Computed values

A sheet of Ga2SeS was studied in DFT (LDA), where its conduction-band effective mass equals 0.19 m0.